With PBEsol+D3, we obtain for the (0 1 0) surface of sinoite (Si2N2O) (11.1 Å thick layer) an ionization energy of 6.7 eV.